Calculated properties

When In2CdS4 (I4/m, tetragonal) is calculated with PET-OMAD-S (machine-learned potential), the lowest optical phonon frequency at Γ (imaginary shown as negative) is -46.62 cm-1. When Sn3V2S7Se3 (P3m1, trigonal) is calculated with rVV10, the V/N is 22.5 A^3/atom.